First-principles data

Formula	Symmetry	Case	Method	Cubic forces at classical thermal displacements percent of harmonic	Four phonon percent of heat carrying phonons scattering	Tunnelling percent of conductivity
orthorhombic BaCuO2	No. 63	300 K	r²SCAN	19	17	6
rhombohedral IrO6Y3	No. 148	300 K	r²SCAN	16	4	5
skippenite (Bi2TeSe2)	R-3m	at 300 K	r²SCAN+rVV10	21	8	7
tetragonal FeNb2PtSn2	No. 122	600 K	r²SCAN	17	5	6
hexagonal CrMgN2	No. 194	600 K	r²SCAN	14	5	2
arsenopyrite-type P2Rh	-	300 K	r²SCAN	12	2	0.00
orthorhombic CaFeOSe	No. 62	300 K	r²SCAN	22	9	4
cubic Mg3O4Zn	No. 221	600 K	r²SCAN	18	19	8
rhombohedral B2CaHfO6	No. 148	300 K	r²SCAN	14	4	4
tetragonal CrMnO6Sn	No. 102	600 K	r²SCAN+U	19	5	10
CuMn(PO4)2	P21/m	at 300 K	r²SCAN+U	14	15	13
monoclinic Ga2Mn3O8	No. 12	300 K	r²SCAN+U	15	7	3